Q: What does TPSS give for tetragonal Al₂SbP [#122] (at a pressure of 2 GPa)?
A: The lowest photon energy hν with α ≥ 10 μm⁻¹ is 2.462 eV, the reflectivity R(λ = 589 nm) is 32.50 %, the n(589 nm) is 3.633, the k (589 nm) is 0.255, the n(193 nm) is 1.181 and the k (193 nm) is 2.559.

Task: estimate the MS0 result for orthorhombic MgInF₅ [#71].
Answer: lowest photon energy hν with α ≥ 10 μm⁻¹ 5.757 eV, reflectivity R(λ = 589 nm) 3.272 %, n(589 nm) 1.442, k (589 nm) 0.000, n(193 nm) 1.519 and k (193 nm) 0.241

Q: What does GGA-PBEsol give for B4BiAsSb2 [Amm2] (-0.8% biaxial strain in the (001) plane)?
A: The lowest photon energy hν with α ≥ 10 μm⁻¹ is 2.579 eV, the reflectivity R(λ = 589 nm) is 36.94 %, the n(589 nm) is 4.097, the k (589 nm) is 0.083, the n(193 nm) is 1.517 and the k (193 nm) is 3.276.

Q: What does DD-RSH-CAM give for monoclinic Si₂PN₃ [#4]?
A: The lowest photon energy hν with α ≥ 10 μm⁻¹ is 3.950 eV, the reflectivity R(λ = 589 nm) is 19.90 %, the n(589 nm) is 2.611, the k (589 nm) is 0.000, the n(193 nm) is 3.003 and the k (193 nm) is 1.274.

Q: What does rev-vdW-DF2 give for monoclinic Pb₂HgO₂Cl₂ [#12]?
A: The lowest photon energy hν with α ≥ 10 μm⁻¹ is 3.095 eV, the reflectivity R(λ = 589 nm) is 20.00 %, the n(589 nm) is 2.618, the k (589 nm) is 0.000, the n(193 nm) is 2.224 and the k (193 nm) is 1.649.

Task: estimate the r2SCAN+D3(BJ) result for monoclinic As₂SSe₂ [#12] (at a pressure of 1 GPa) (remark: doubtful).
Answer: lowest photon energy hν with α ≥ 10 μm⁻¹ 1.240 eV

Q: What does SCAN0 give for tetragonal Ba₃In₂O₆ [#139] (under biaxial strain of -1.6% in the (001) plane)?
A: The lowest photon energy hν with α ≥ 10 μm⁻¹ is 4.087 eV, the n(589 nm) is 1.927, the k (589 nm) is 0.000, the n(193 nm) is 2.212 and the k (193 nm) is 0.314.

Task: estimate the r²SCAN result for orthorhombic Sn₂MgO₃ [#31].
Answer: lowest photon energy hν with α ≥ 10 μm⁻¹ 2.083 eV, reflectivity R(λ = 589 nm) 25.24 %, n(589 nm) 2.924, k (589 nm) 0.497, n(193 nm) 1.742 and k (193 nm) 1.008

Task: estimate the GGA-PBEsol result for KBaP [F-43m].
Answer: lowest photon energy hν with α ≥ 10 μm⁻¹ 2.038 eV, reflectivity R(λ = 589 nm) 31.48 %, n(589 nm) 3.457, k (589 nm) 0.564 and k (193 nm) 1.552

Task: estimate the r²SCAN result for tetragonal HfTiGe₂O₈ [#82].
Answer: lowest photon energy hν with α ≥ 10 μm⁻¹ 3.176 eV, reflectivity R(λ = 589 nm) 16.43 %, n(589 nm) 2.364, k (589 nm) 0.000, n(193 nm) 2.254 and k (193 nm) 1.177

Task: estimate the HSE12 result for monoclinic Zn₃Pb₅Se₄Te₄ [#8] (lattice parameters set to Zn₃Hg₅Se₄Te₄ values).
Answer: lowest photon energy hν with α ≥ 10 μm⁻¹ 1.587 eV, reflectivity R(λ = 589 nm) 37.59 %, n(589 nm) 3.859, k (589 nm) 1.061, n(193 nm) 1.410 and k (193 nm) 2.090

Task: estimate the r²SCAN result for Hg2Cd6S7Se [P3m1].
Answer: lowest photon energy hν with α ≥ 10 μm⁻¹ 2.719 eV, reflectivity R(λ = 589 nm) 19.62 %, n(589 nm) 2.558, k (589 nm) 0.267, n(193 nm) 2.444 and k (193 nm) 1.184

Q: What does rev-vdW-DF2 give for trigonal manganese selenide (MnSe) [#164]?
A: The lowest photon energy hν with α ≥ 10 μm⁻¹ is 1.353 eV, the reflectivity R(λ = 589 nm) is 33.44 %, the n(589 nm) is 3.335, the k (589 nm) is 1.119, the n(193 nm) is 1.739 and the k (193 nm) is 1.528.
Measurements on MnSe (Fm-3m) find a refractive index of 2.83 (extrapolated to infinite wavelength).

Q: What does HSE give for Mg2HgMnTe4 [P3m1] (remark: not the ground state)?
A: The lowest photon energy hν with α ≥ 10 μm⁻¹ is 3.136 eV, the reflectivity R(λ = 589 nm) is 20.56 %, the n(589 nm) is 2.626, the k (589 nm) is 0.271, the n(193 nm) is 2.051 and the k (193 nm) is 2.124.

Task: estimate the r²SCAN result for Ruddlesden-Popper Ba2SnO4 [I4/mmm] (+1% uniaxial strain along [110]).
Answer: lowest photon energy hν with α ≥ 10 μm⁻¹ 4.566 eV, reflectivity R(λ = 589 nm) 11.88 %, n(589 nm) 2.052, k (589 nm) 0.000, n(193 nm) 2.510 and k (193 nm) 0.803

Task: estimate the DFT-LDA result for cubic xenon (Xe) [#225].
Answer: lowest photon energy hν with α ≥ 10 μm⁻¹ 6.493 eV, reflectivity R(λ = 589 nm) 4.586 %, n(589 nm) 1.545, k (589 nm) 0.000, n(193 nm) 1.909 and k (193 nm) 0.145
In experiments on Xe (solid, Fm-3m), the refractive index is 1.443 (at 546.1 nm, solid at the triple point).

Q: What does BEEF-vdW give for YMoN3 [Ama2]?
A: The lowest photon energy hν with α ≥ 10 μm⁻¹ is 1.951 eV, the reflectivity R(λ = 589 nm) is 32.58 %, the n(589 nm) is 3.512, the k (589 nm) is 0.692, the n(193 nm) is 2.045 and the k (193 nm) is 1.888.

Q: What does GGA-PBEsol give for ZnTe [P42/mnm] (+4.5% shear strain between [110] and [001])?
A: The lowest photon energy hν with α ≥ 10 μm⁻¹ is 2.557 eV, the reflectivity R(λ = 589 nm) is 29.86 %, the n(589 nm) is 3.391, the k (589 nm) is 0.237, the n(193 nm) is 1.265 and the k (193 nm) is 2.383.
Experiment gives unstrained ZnTe (cubic (-43m), F-43m) a refractive index of 2.91 (at 700 nm).

Task: estimate the HSE result for SrAl2O4 [P21] (-1% biaxial strain in the (010) plane).
Answer: lowest photon energy hν with α ≥ 10 μm⁻¹ 7.368 eV, reflectivity R(λ = 589 nm) 5.689 %, n(589 nm) 1.626, k (589 nm) 0.000, n(193 nm) 1.852 and k (193 nm) 0.010
As measured, unstrained SrAl2O4 (P21) has a refractive index of 1.663 (at 589 nm, greatest principal value).

Task: estimate the r²SCAN result for monoclinic Ga₆As₃P₂Sb [#8] (+3% strain along the [001] axis, no transverse cell relaxation).
Answer: lowest photon energy hν with α ≥ 10 μm⁻¹ 1.496 eV, reflectivity R(λ = 589 nm) 40.61 %, n(589 nm) 3.988, k (589 nm) 1.407, n(193 nm) 1.166 and k (193 nm) 2.501

Q: What does HSE give for cubic hydrogen fluoride (HF) [#225] (at a pressure of 1.5 GPa)?
A: The lowest photon energy hν with α ≥ 10 μm⁻¹ is 5.843 eV, the reflectivity R(λ = 589 nm) is 9.187 %, the n(589 nm) is 1.870, the k (589 nm) is 0.000, the n(193 nm) is 2.255 and the k (193 nm) is 0.213.

Q: What does MGGAC give for monoclinic As₄Se₂S₃ [#15]?
A: The lowest photon energy hν with α ≥ 10 μm⁻¹ is 2.220 eV, the reflectivity R(λ = 589 nm) is 30.61 %, the n(589 nm) is 3.451, the n(193 nm) is 2.040 and the k (193 nm) is 1.748.

Q: What does r2SCAN+rVV10 give for orthorhombic tin monoxide (SnO) [#29] (+3% strain along the [100] axis, no transverse cell relaxation)?
A: The lowest photon energy hν with α ≥ 10 μm⁻¹ is 2.984 eV, the reflectivity R(λ = 589 nm) is 23.18 %, the n(589 nm) is 2.856, the k (589 nm) is 0.049, the n(193 nm) is 1.548 and the k (193 nm) is 1.225.
When unstrained SnO (P4/nmm) is measured, the refractive index is 2.78 (at 589 nm).

Task: estimate the MN15 result for rhombohedral Mg₄ZnS₅ [#166].
Answer: lowest photon energy hν with α ≥ 10 μm⁻¹ 6.664 eV, reflectivity R(λ = 589 nm) 13.43 %, n(589 nm) 2.157, k (589 nm) 0.000, n(193 nm) 2.897 and k (193 nm) 0.047